Simulation summary

formula; system; method; remark; result
Ru (10-10), bare; "reaction Ru(EtCp)2 → C14H17Ru* + H* (by C-H scission; Ru(EtCp)2 = bis(ethylcyclopentadienyl)ruthenium) at a full inhibitor layer of aniline (bound by aniline → C6H6N* + ½ H2; 3.3 per nm²), less one molecule per cell,, 0.92 nm² supercell, gas pressure 10 Pa"; transition-state theory on rev-vdW-DF2//r2SCAN+rVV10; "not checked against measurements; crowded by its periodic images; its electronic state is in doubt; r2SCAN+rVV10's magnetism here may be an artefact; with estimated vibrations"; "Arrhenius activation energy of the reaction from the adsorbed state (250 °C) 0.17 eV; log10 of the rate constant of the reaction from the adsorbed state in s⁻¹ (250 °C) 12.0"
amorphous HfO2 with 6.7 OH per nm² on which Mo(cht)(CO)3 has adsorbed as Mo(cht)(CO)2* with release of CO; reaction Mo(cht)(CO)2* + H2 → Mo(cht)(CO)2(H2) (which leaves the surface), 1.19 nm² supercell, gas pressure 10 Pa; transition-state theory on r2SCAN+rVV10; "not checked against measurements; a higher saddle may lie on the way; one patch of a glass that a learned potential made; the precursor's own reaction is doubtful; the reference surface relaxed to a lower form; the surface rearranged as it relaxed"; "Arrhenius activation energy of the reaction from the adsorbed state (250 °C) 0.81 eV; log10 of the prefactor of the reaction from the adsorbed state in s⁻¹ (250 °C) 11.7; log10 of the rate constant of the reaction from the adsorbed state in s⁻¹ (250 °C) 3.9; log10 of the reverse rate constant in s⁻¹ (250 °C) 7.7; log10 of the reaction probability per collision (250 °C) -9.3"
bare TiN(100); "reaction [C6H6N]* + GaCl3 → Cl* + [C6H6N]GaCl2 at a full inhibitor layer of aniline (bound by aniline → C6H6N* + ½ H2; 4.5 per nm²), 1.78 nm² cell, gas at 10 Pa"; transition-state theory on r2SCAN+rVV10; "not checked against measurements; an unconfirmed saddle; its electronic state is in doubt; with estimated vibrations"; "Arrhenius activation energy of the reaction from the adsorbed state (250 °C) 1.56 eV; log10 of the prefactor of the reaction from the adsorbed state in s⁻¹ (250 °C) 13.1; log10 of the rate constant of the reaction from the adsorbed state in s⁻¹ (250 °C) -1.9"
dehydrated surface of amorphous SiO2 bearing strained, exposed Si centers and 1.4 free OH groups per square nanometer; "reaction O-H* + Hf(NMe2)4 → O-Hf(NMe2)3* + HNMe2 (Hf(NMe2)4 = tetrakis(dimethylamido)hafnium) at a full inhibitor layer of aniline (bound by aniline → C6H6N* + H*; 1.4 per nm²), 1.45 nm² supercell, gas pressure 10 Pa"; transition-state theory on HSE06-D3(BJ)//r2SCAN+rVV10; "not checked against measurements; from a constrained structure, not a true saddle; one patch of a glass that a learned potential made; the slab has a lower form; with estimated vibrations"; "Arrhenius activation energy of the reaction from the adsorbed state (250 °C) 0.67 eV; log10 of the rate constant of the reaction from the adsorbed state in s⁻¹ (250 °C) 6.6; log10 of the reverse rate constant in s⁻¹ (250 °C) 7.7; log10 of the reaction probability per collision (250 °C) 0.0"
tungsten (110) surface with an ordered (2×1) oxygen adlayer in three-fold hollows at half-monolayer coverage; "reaction RuCp2 → C10H9Ru* + H* (by C-H scission, on the surface's metal atoms; RuCp2 = bis(cyclopentadienyl)ruthenium), 1.13 nm² supercell, gas pressure 10 Pa"; transition-state theory on rev-vdW-DF2//r2SCAN+rVV10; this method missed its lab check on sticking probabilities; "Arrhenius activation energy of the reaction from the adsorbed state (250 °C) 0.54 eV; log10 of the rate constant of the reaction from the adsorbed state in s⁻¹ (250 °C) 7.0; log10 of the reverse rate constant in s⁻¹ (250 °C) 4.7; log10 of the reaction probability per collision (250 °C) -4.2"
Cu (111), bare; "reaction Ir(MeCp)(chd) → C12H14Ir* + H* (by C-H scission; Ir(MeCp)(chd) = (1,3-cyclohexadiene)(methylcyclopentadienyl)iridium) at a full inhibitor layer of aniline (bound by aniline → C6H6N* + ½ H2; 5.4 per nm²), 1.48 nm² supercell, gas pressure 10 Pa"; transition-state theory on r2SCAN+rVV10; "not checked against measurements; a surface atom is drawn up, over an unknown barrier; from a constrained structure, not a true saddle; with estimated vibrations"; "Arrhenius activation energy of the reaction from the adsorbed state (250 °C) 2.85 eV; log10 of the prefactor of the reaction from the adsorbed state in s⁻¹ (250 °C) 13.5; log10 of the rate constant of the reaction from the adsorbed state in s⁻¹ (250 °C) -13.9; log10 of the reaction probability per collision (250 °C) -28.4"